Computed values

## Ni2CuIn (space group I4/mmm)
PBEsol results
energy of formation: -0.1 eV per atom

## SrScPt2Zn (space group I-4m2)
OFR2 results
remark: doubtful: it includes the strain energy of another functional's geometry
energy of formation: -0.9 eV per atom

## CoRu3Ni3 (space group Imm2)
r²SCAN results
energy of formation: 0.1 eV per atom

## Ti5Au2Al (space group I4/mmm)
PBEsol results
energy of formation: -0.4 eV per atom

## BaGa2Si2 (space group Cmcm)
r2SCAN+SOC results
energy of formation: -0.4 eV per atom

## Sc2IrCo (space group Fm-3m)
HSE06 results
remark: doubtful: it includes the strain energy of another functional's geometry
energy of formation: -0.9 eV per atom

## Mg4Pt2PdAg (space group R-3m)
r²SCAN results
energy of formation: -0.7 eV per atom

## CdSiPAs (space group Cc)
HSE06 results
energy of formation: -0.2 eV per atom

## Y2PtAl (space group P4/mmm)
SG4 results
remark: doubtful: it includes the strain energy of another functional's geometry
energy of formation: -0.8 eV per atom

## CrMnAl2 (space group P4mm)
HSE06 results
remark: doubtful: it includes the strain energy of another functional's geometry
energy of formation: 0.5 eV per atom

## Cu2HgSnSe2S2 (space group Fmm2)
PBEsol results
energy of formation: -0.3 eV per atom

## SrCa3Zn4O8 (space group Pm)
PBEsol results
energy of formation: -2.2 eV per atom

## TaMo3Se4S2Te2 (space group Cm)
r2SCAN+D3(BJ) results
energy of formation: -0.7 eV per atom

## Ba8SrCa3N4Bi4 (space group I4/mmm)
GAM results
energy of formation: -0.4 eV per atom

## ScIn3Bi2O4 (space group Amm2)
MACE-MPA-0 (machine-learned potential) results
energy of formation: -1.3 eV per atom

## Hf3ZrTi2Ge3 (space group Amm2)
MACE-MPA-0 (machine-learned potential) results
energy of formation: -0.7 eV per atom

## GaAl3N2P2 (space group P3m1)
r2SCAN+rVV10 results
energy of formation: -0.6 eV per atom

## ZrPdAg (space group P6_3/mmc)
r2SCAN+D3(BJ)+SOC results
remark: doubtful: it includes the strain energy of another functional's geometry
energy of formation: -0.4 eV per atom

## Ba4SeTe3 (space group Cmmm)
AM05 results
energy of formation: -2.0 eV per atom

## K2CuBrCl6 (space group I4/mmm)
TM results
energy of formation: -1.1 eV per atom

## MgSnO2 (space group Pmm2), 2D sheet, 1 ML
HSE06 results
remark: doubtful: it includes the strain energy of another functional's geometry
energy of formation: -1.8 eV per atom

## Cu8Si3Ge (space group I4mm)
r²SCAN results
energy of formation: 0.1 eV per atom

## PtCd4 (space group I4/m)
r²SCAN results
energy of formation: -0.2 eV per atom

## Ta2NbW5 (space group P2/m)
HSE06 results
energy of formation: -0.1 eV per atom